* SiO₂(101) (α-cristobalite, 4.9 single silanols/nm²), reaction O-InEt2* + H2O → O-InEt(OH)* + C2H6 (co-reactant's ligand exchange; following O-H* + InEt3 → O-InEt2* + C2H6; the grafted In is bonded to one O and one OH of the surface), computational cell spanning 1.63 nm^2: transition-state theory on HSE06-D3(BJ)//r2SCAN+rVV10 (remark: r2SCAN+rVV10 missed its lab check on barriers) log10 of the rate constant (s⁻¹) for reaction from the adsorbed state at 300 °C 2.9, log10 of the rate constant (s⁻¹) for reaction from the adsorbed state at 400 °C 4.2